PBE+U run on Fe3CoZr2O8 (space group #15) finished: lattice constant a = 10.82 Å, lattice constant b = 6.244 Å, lattice constant c = 11.09 Å, β of the conventional cell = 111.3 °
PBEsol run on Ag3Br2I (space group I4/mmm) finished: lattice constant a = 4.114 Å, lattice constant c = 17.18 Å, density = 6.969 g/cm³, mean distance to the nearest neighbour = 2.811 Å
PBE run on Hg2BiBr (space group P3m1) finished: lattice constant a = 4.507 Å, lattice constant c = 7.879 Å, density = 8.269 g/cm³, mean distance to the nearest neighbour = 2.919 Å
PBE run on HoNi2Sn2 (space group P4/nmm) finished: lattice constant a = 4.352 Å, lattice constant c = 10.20 Å
PBEsol run on MnFe2Ni3 (space group #123), (001)-plane biaxial strain: +1% finished: lattice constant a = 2.477 Å, lattice constant c = 10.60 Å, density = 8.748 g/cm³, mean distance to the nearest neighbour = 2.473 Å, shortest distance from Fe to its first shell of neighbours = 2.477 Å, longest distance from Fe to its first shell of neighbours = 2.507 Å
PBEsol run on YScInN3 (space group P3m1), -2.4% biaxial strain in the (11-20) plane finished: lattice constant a = 3.270 Å, lattice constant c = 7.743 Å, density = 6.602 g/cm³, mean distance to the nearest neighbour = 2.247 Å, shortest distance from In to its first shell of neighbours = 2.261 Å, longest distance from In to its first shell of neighbours = 2.350 Å
PBEsol run on W6Mo (space group #69), (010)-plane biaxial strain: -1% finished: lattice constant a = 3.119 Å, lattice constant b = 4.498 Å, lattice constant c = 30.92 Å, density = 18.36 g/cm³, mean distance to the nearest neighbour = 2.701 Å, shortest distance from W to its first shell of neighbours = 2.694 Å
PBE+U run on K2CdCoF6 (space group #5) finished: lattice constant a = 6.082 Å, lattice constant b = 6.080 Å, lattice constant c = 8.630 Å, β of the conventional cell = 90.20 °